Crystal, Space group, Case, Method, Remark, Result
protolytic elimination of HCl from WH3(O)Cl + H2 to form WH4(O) in the gas phase, -, -, PBE0-D3(BJ)//ωB97X-D3(BJ), the same calculation in ωB97M-V missed its lab check on transition metals' reaction enthalpies, enthalpy of reaction at 298 K 182.7 kJ mol⁻¹
rock salt GaN with As on 2.08% of the anion sites, -, "Ga48N47As supercell, cell shape and volume relaxed to zero stress", r²SCAN+rVV10, this method missed its lab check, total energy difference with respect to the wurtzite phase 920.3 meV per formula unit
"amorphous mixed oxide of indium, gallium and zinc in the atomic proportions 3:2:1", -, "Ga atom (bonded to 5 O; 3.94 Å from the defect) at interstitial H (charge -1; as H on metal; nearest metals In at 1.8 Å, Ga at 1.9 Å, Ga at 2.3 Å, In at 2.6 Å and Ga at 3.7 Å)", r2SCAN meta-GGA, "not checked against measurements; a learned potential made the glass; usually not the lowest form at this charge; includes a lasting rearrangement of the glass; without the cell's charged background, about 0.2 eV higher per unit of positive charge; with the core hole its sign may differ", initial-state contribution to the Ga 1s binding energy shift from the average over Ga atoms in the defect-free film -0.37 eV; initial-state Ga 1s core-level binding energy shift relative to the same atom in the defect-free structure 0.11 eV
zinc-blende SiGe, F-43m, "Sb on Si's site next to a vacancy of Si, an ordered alloy, net spin 1 μB at charge 0 and 2 μB at charge -1", HSE06 hybrid DFT, "the same atoms are lower as another defect; the spin is unsure; from an extrapolated curve; such barriers missed their lab check, and real ones can be far lower", "classical e⁻ capture barrier (CCD curve crossing, q_initial = 0) 0.54 eV; hole capture barrier Eb (classical, CCD, initial charge state q = -1) 0.35 eV"
protolytic elimination of C2H6 from Al(C2H5)3 + PH3 to form Al(C2H5)2(PH2) in the gas phase, -, -, ωB97M-V//ωB97X-D3(BJ), -, enthalpy of reaction at 298 K -57.4 kJ mol⁻¹; Gibbs free energy of the products relative to the reactants at 100 °C and 1 bar -59.3 kJ mol⁻¹; Gibbs free energy of the products relative to the reactants at 200 °C and 1 bar -60.3 kJ mol⁻¹; Gibbs free energy of the products relative to the reactants at 300 °C and 1 bar -61.4 kJ mol⁻¹; Gibbs free energy of the products relative to the reactants at 400 °C and 1 bar -62.4 kJ mol⁻¹
intermediate of the gas-phase ligand exchange MoCp2Cl2 + AlH3 → MoHCpCl2 + AlH2Cp, -, "singlet state, after bond formation but before bond cleavage", ωB97X-D3(BJ), -, entropy relative to the separated reactants at 298 K and 1 bar -157.2 J/(mol K); length of the additional Mo-Al bond between the two reactants 2.96 angstrom; bond order (Mayer) of the additional Mo···Al bonding interaction between the reactants 0.35; sum of Hirshfeld charges on the atoms of the first reactant 0.14 e
the reaction SiHCl3* → SiCl3* + H* on Si-terminated NiSi2(111) precovered with 5.2 CH2CHCH2 per nm², -, 1.15 nm² cell, r²SCAN+rVV10//rev-vdW-DF2, the same calculation in rev-vdW-DF2 missed its lab check on clean surfaces' barriers; the layer has a lower arrangement that the search missed; the surface itself rearranges; the search may have missed a lower arrangement of the layer; no saddle was found on the path; it binds differently on the clean surface, "change in energy of the proposed path's highest point on going from the clean to the covered surface, both measured from the gas 0.35 eV"
4H-SiC, -, "aluminum-oxygen pair (Al_Si–O_C), 4H polytype, charge -1, on the Si site with 4 C at 1.88 to 1.89 Å and the C site with 4 Si at 1.88 to 1.90 Å, atom: Si with 1 O at 1.75 Å and 3 C at 1.86 to 1.89 Å, 1.8 Å from the defect", r²SCAN ΔSCF, such values missed their lab check; the frozen core may make Si's shifts 10 to 20% too large, "ΔEB(Si 2p) relative to the same site in the perfect lattice 0.42 eV; Si 2p core-level binding energy shift relative to the average over Si sites in the perfect crystal 0.41 eV; initial-state term of ΔEB(Si 2p) (defective minus perfect crystal, same site) 0.44 eV; ΔEB(Si 2p) due to final-state effects (vs. the same site in the pristine host) -0.02 eV"
Al7BN8, Cm, "carbon-for-boron substitution, chemically ordered alloy", r2SCAN meta-GGA, -, "nearest-neighbour C–N distance, charge state -2 1.53 angstrom; displacement of C from the lattice site in charge state -2 0.92 angstrom"
polar α-In2Se3-type monolayer Al2Te3 covered with a monolayer of PtS2, -, "PtS2 (2×2) rotated 30° on the six-coordinate face of the polar monolayer (√3×√3), the latter strained to match and polarized away from the interface", HSE06 on r²SCAN+rVV10 geometries, not checked against measurements, "valence band maximum relative to the vacuum above (at 0.40 of the way from Γ to K in the supercell's folded zone) -6.116 eV; layer-resolved VBM weight (layer 1, numbered bottom to top) 100 %; layer-resolved VBM weight (layer 2, numbered bottom to top) 0.00 %; conduction band minimum at M of the folded supercell zone, referenced to the vacuum above -4.692 eV; proportion of the conduction-band-edge state localised in layer 1 from the bottom 88 %; proportion of the conduction-band-edge state localised in layer 2 from the bottom 12 %"
wurtzite Al0.75Sc0.25N with 4.17% Ca and 4.17% Hf on the cation sublattice, -, "unstressed, one Al32Sc12Hf2Ca2N48 SQS, +P to −P along the lowest unconstrained path located, 48 f.u. switched", r2SCAN meta-GGA, not checked against measurements, energy barrier for polarization reversal 64.7 meV per formula unit
bilayer of GaSe-type GaInSe2 (Se-In-Ga-Se from the bottom) on GaSe-type GaInSe2 (Se-Ga-In-Se from the bottom) in AbbA CbbC stacking, -, "anion positions in capital letters, lowest atomic plane first", HSE06 on r²SCAN+rVV10 geometries, not checked against measurements, "VB maximum position w.r.t. the vacuum above the slab (at 0.18 of the Γ→K segment) -5.964 eV; layer-resolved VBM weight (layer 1, numbered bottom to top) 50 %; layer-resolved VBM weight (layer 2, numbered bottom to top) 50 %; vacuum-aligned CBM at the Gamma point (top-side vacuum reference) -4.039 eV; proportion of the conduction-band-edge state localised in layer 1 from the bottom 50 %; proportion of the conduction-band-edge state localised in layer 2 from the bottom 50 %"
the gas-phase oxidative addition IrCl3 + Si2H6 → Ir(SiH3)2Cl3, -, -, transition-state theory with Eckart tunneling on ωB97M-V//ωB97X-D3(BJ), "this method missed its lab check on rates; in ωB97M-V at 300 °C it's limited by collisions, so only an upper bound; needs a change of spin, so may be far slower; overstated, as the saddle lies below the reactants; may be far slower at low pressure; strong spin-orbit coupling is left out", "log10 k (k in cm³ molecule⁻¹ s⁻¹, 100 °C, triplet path, high-pressure limit) -9.5; log10 k (k in cm³ molecule⁻¹ s⁻¹, 200 °C, triplet path, high-pressure limit) -9.5; log10 k (k in cm³ molecule⁻¹ s⁻¹, 300 °C, triplet path, high-pressure limit) -9.4; log10 k (k in cm³ molecule⁻¹ s⁻¹, 400 °C, triplet path, high-pressure limit) -9.4"
amorphous gallium-zinc oxide (2:1 Ga:Zn), -, "O atom (bonded to 3 Ga at 1.86 to 1.90 Å) (the lower in coupling of 2 such), quenched, defect-free, sample ID 6", r²SCAN with semicore states, such values missed their lab check; a learned potential made the glass, C_Q (e²qQ/h) of ¹⁷O 5.36 MHz
the transition state for diffusion of N into the Cu(110) surface, -, "1.8 N atoms/nm², between its most stable site on the surface and that up to 2.15 Å deep", rev-vdW-DF2, -, maximum relaxation distance of any host atom 1.18 angstrom; energy penalty for host lattice deformation 0.76 eV
"Si(OEt)4 adsorbed on Ge(100)-(2×1), with one OH and one H on each dimer, and every OH on the same side of the row", -, "not dissociated, surface concentration 0.78E14 cm-2", r²SCAN+rVV10, -, "Bader charge on the adsorbate (net, positive for electron loss) 0.02 e; shift in the local vacuum level above the surface upon adsorption -0.90 eV"
a-SiO_x with x = 1.5 (simulation cell: Si44O66), -, "reaction Si-O + H2 → Si-H + H-O of one molecule with one Si-O bond, at one 1.66 Å bond picked for a low transition state, with the attacked Si bonded to 2 O and 2 Si, and the leaving O to 2 Si at an angle of 147° to the bond, in the product", r²SCAN+rVV10, the glass is a bond-switching model, "Si(attacked)–O(leaving) distance 3.17 angstrom; Si(attacked)–H(attacking, from the molecule) distance 1.51 angstrom; H···H distance (attacking atom of the molecule to transferred atom) 1.55 angstrom; d(O_leaving–H_transferred) 0.97 angstrom"
Si2N2O, Cmc21, "F on O's site next to a vacancy of N, charge -1, C1 symmetry, atom: the defect's F, with 1 Si as neighbours", PBEsol at r²SCAN's lattice, -, "ωE (stiffest axis, all other atoms clamped) 540 cm^-1"
amorphous indium-gallium oxide (1:2 In:Ga), -, "O atom (bonded to 1 In and 2 Ga; 2.51 Å from the defect) at interstitial H (charge -1; as H on metal; nearest metals Ga at 1.8 Å, In at 2.1 Å, In at 2.4 Å, In at 3.3 Å and Ga at 3.5 Å)", r2SCAN meta-GGA, "not checked against measurements; a learned potential made the glass; usually not the lowest form at this charge; includes a lasting rearrangement of the glass; without the cell's charged background, about 0.2 eV higher per unit of positive charge; with the core hole its sign may differ", initial-state contribution to the O 1s binding energy shift from the average over O atoms in the defect-free film -0.37 eV; initial-state O 1s core-level binding energy shift relative to the same atom in the defect-free structure -0.22 eV
reaction of HF with GeH2(OH)–SeGeH3 (model compound for GeSe) that cleaves the Ge–Se linkage in aqueous solution, -, "associative attack at 1 molar etchant, with 3 more water molecules included explicitly", ωB97M-V/C-PCM//B3LYP-D4, this method missed its lab check; the change with temperature is unreliable, log10(k_Eyring/s⁻¹) per bond at 80 °C with 1 mol/L etchant 0.0
a free-standing (101) film of 6 cation layers cut from polar orthorhombic (Pca21) ZrO2, -, "polar axis c, with 1 × (F⁻ added on the positive face and O replaced by F on the negative face) per 37 Å² cell", LDA on r²SCAN+rVV10 geometries, not checked against measurements; the bare film is only metastable, "total-energy change from the pristine slab per charge pair introduced at the surfaces, with HF as reactant and H2O as product (negative = exothermic) -3.534 eV"
a-InGaZnO4 model prepared by cooling at 270 K/ps, -, "H atom (of a hydroxyl; nearest O at 1.005 and 1.62 Å; its O has Zn at 2.04 Å (which has 4 O), In at 2.15 Å (5 O), In at 2.28 Å (4 O)) at interstitial H (charge -1; as a hydroxyl; nearest metals In at 2.4 Å, In at 2.6 Å, Zn at 2.6 Å, Zn at 2.8 Å and Ga at 2.9 Å)", r2SCAN meta-GGA, "such values missed their lab check, which had only other elements; a learned potential made the glass; it may ionize in a larger cell; metals trap two of the electrons, and in HSE06 such forms are almost never as stable as charge +1; includes a lasting rearrangement of the glass", C_Q (e²qQ/h) of ²H 0.182 MHz; EFG asymmetry parameter η 0.08
one Sr atom on a substrate-free 1T-HfS2 single layer with an isolated S vacancy in the upper atomic plane of S, -, -, RPBE on r²SCAN+rVV10 geometries, not checked against measurements; the path didn't fully converge; assumes that the spin changes freely, "energy barrier for penetration through the sheet from above, measured from the landing site 3.26 eV; through-sheet diffusion barrier from below, starting at the landing site 2.89 eV"
"amorphous mixed oxide of indium, gallium and zinc in the atomic proportions 2:3:1", -, "O atom (bonded to 2 Ga and 1 Zn; 3.57 Å from the defect) at interstitial H (charge +1; as a hydroxyl; nearest metals Zn at 2.3 Å, Zn at 2.4 Å, Ga at 2.4 Å, Ga at 2.5 Å and In at 3.0 Å)", r2SCAN meta-GGA, "such values missed their lab check; a learned potential made the glass; the sign means little, as η is near 1", C_Q (e²qQ/h) of ¹⁷O -3.62 MHz; EFG asymmetry parameter η 0.94